DFT results

thermal Mo ALD on Mo(110) using sequential pulses of CpMo(CO)2(NO), O₂ and NH₃ (doses: 10 Pa for 2 s then 100 Pa for 10 s then 100 Pa for 10 s, with 5 s purges) was studied in a mean-field microkinetic model on r2SCAN+rVV10//rev-vdW-DF2 (worse than guessing on published processes) (remark: this model missed its lab check; the model has no sink for the precursor's carbon, so any that stays limits growth; saturation is unsure, as dense layers rebuild the surface; no growth of Mo, with solid MoO2 favoured; that may be false, as this functional puts deposition too far uphill), where its net GPC (Mo, 100 °C) equals 0.00 atoms/nm², its net GPC (Mo, 200 °C) equals 0.00 atoms/nm² and its net GPC (Mo, 300 °C) equals 0.00 atoms/nm².